* cyclo[C(C(C)(CH3))CHCC(CH2)CHCH]* on Ru(0001): optB88-vdW//rev-vdW-DF2 (remark: the same calculation in rev-vdW-DF2 missed its lab check) reaction energy of formation from gaseous CH4 and gaseous H2 8.31 eV
* amorphous In-Ga oxide (In:Ga = 3:1), Ga atom (bonded to 4 O; 3.82 Å from the defect) at an O vacancy (charge 0; the missing O was bonded to 3 In and 1 Ga; nearest metals In at 1.9 Å, In at 2.2 Å, In at 2.5 Å, Ga at 3.1 Å and Ga at 3.5 Å): DFT-r2SCAN (remark: such values missed their lab check; a learned potential made the glass; it may ionize in a larger cell; includes a lasting rearrangement of the glass) ⁷¹Ga quadrupole coupling C_Q (eQV_zz/h) -8.7 MHz, EFG asymmetry parameter η 0.40
* gas-phase reaction PtF5 → PtF4 + F: r2SCAN-D4//PBE0-D3(BJ) (remark: not checked against measurements; spin-orbit coupling is treated only roughly) molar reaction enthalpy at 298 K 153.7 kJ mol⁻¹
* one I-for-Si substitution 1.4 Å deep in NiSi2(111) with Si termination: RPBE on rescaled rev-vdW-DF2 geometries (remark: the same calculation in rev-vdW-DF2 missed its lab check on pure metals; metastable, as the impurity lies over 1 eV lower away from the site) substitutional formation energy E_f (μ_I from gaseous HI minus 1/2 H2, μ_Si from bulk solid Si) 4.42 eV, segregation energy relative to the equivalent site 4.6 Å below the surface (negative if this site is favored) 0.06 eV